Ca₂NaAsO in P4/mmm, no. 123 | PET-OMAD-S+D3(BJ) (machine-learned potential) | lowest Γ-point phonon frequency excluding acoustic modes (imaginary reported as negative) 107.9 cm^-1